Simulation summary

Q: What does PET-OMAD-S (machine-learned potential) give for the In_Ba⁰ defect in BaCu₂InS₄ [I-42m, tetragonal] (vs. pure elements, 32 atoms/cell)?
A: The ΔEf is 3.98 eV.

Q: What does r2SCAN give for CaCdPb [P-62m, hexagonal]?
A: The computed energy gap is 0.00 eV.

Q: What does r2SCAN+D3(BJ) give for the Au_Ge defect in GeS₂ [P4₂/nmc, tetragonal] (site fraction 1/8)?
A: The cell parameter a is 3.453 angstrom, the lattice constant c is 11.27 angstrom, the average of the 4 shortest interatomic distances from the doping site is 2.375 angstrom and the volume change per atom is 0.393 %.

Q: What does r2SCAN give for the (110) surface of Zr2AuB2 [Cmmm] (12.2 Å film)?
A: The specific surface energy is 2.54 J/m².

Task: estimate the HSE03+SOC result for the TaWCr₂ (110) surface [Fm-3m, cubic] (8.6 Å slab).
Answer: DOS near EF (about ±0.2 eV) 0.670 states/eV per atom

Q: What does GW (G0W0@HSE06) give for chalcopyrite ZnGeAs2 [I-42d]?
A: The computed largest energy gap near the Fermi level is 1.175 eV and the computed HOMO-LUMO energy gap ΔEHL is 1.175 eV.
As measured, ZnGeAs2 (I-42d) has a band gap of 1.16 eV (thermal gap, extrapolated to 0 K, conductivity).

Q: What does MACE-MPA-0 (machine-learned potential) give for NaLi₂Ba₃SbBi₂ [Amm2, orthorhombic]?
A: The polycrystalline shear modulus in the Voigt-Reuss-Hill approximation is 15.00 GPa, the Young's modulus (Voigt–Reuss–Hill average) is 37.08 GPa, the maximum zone-centre vibrational frequency of the computational cell is 237.1 cm⁻¹, the excess enthalpy over a mechanical mixture of P-62m Na₃Ba₃SbBi₂ and P-62m Li₃Ba₃SbBi₂ is -1.663 meV atom⁻¹, the Poisson's ratio (Voigt–Reuss–Hill average) is 0.236 and the longitudinal acoustic velocity (polycrystalline average) is 2.873 km s⁻¹.

Q: What does r2SCAN give for the K_Sr defect in SrSnO₃ [Imma, orthorhombic] (site fraction 1/6)?
A: The cell parameter a is 5.733 angstrom, the lattice parameter b is 8.090 angstrom, the lattice constant c is 5.778 angstrom, the average of the 5 shortest interatomic distances from the doping site is 2.785 angstrom and the volume change per atom is 0.496 %.